First-principles data

Fe3Al2Si3 (P-1) by DFT (r2SCAN) => density 5.31 g/cm3, formation energy with respect to competing phases -22 meV/atom, energy of cohesion 4.69 eV per atom
intermetallic Li7YbBi3 (I4mm) by r2SCAN+rVV10 => density 6.03 g/cm3, formation energy with respect to competing phases 49 meV/atom, energy of cohesion 2.58 eV per atom, electronic density of states at the Fermi level N(EF) 0.03 per eV per atom
rubidium lithium lead oxide Rb2Li2PbO4 (C2/m) by DFT (r2SCAN) => heat of formation -1.57 eV per atom
C15 CaNi2, compare: unasked by DFT (PBE) => volume per atom (PBE) 15.53 Å3/atom, formation energy (DFT-PBE) -0.191 eV per atom, maximum atomic magnetic moment (PBE) 0.00 Bohr magnetons
potassium tantalum selenide KTaSe3 (P6_3mc) by r2SCAN+rVV10 => atomic volume 27.6 Å3/atom
lithium samarium sulfide LiSmS2 (R-3m) by vdW-DF-cx (remark: 4f moments left out) => magnetic moment 0.00 μB/atom
gadolinium platinum sulfide Gd2Pt5S8 (P-4m2) by DFT (r2SCAN) => magnetic moment 0.00 μB/atom
Ti6O2S (P63/mmc), no spin by DFT (PBE) => density 4.80 g/cm3, energy of cohesion 6.05 eV per atom, electronic density of states at the Fermi level N(EF) 0.61 per eV per atom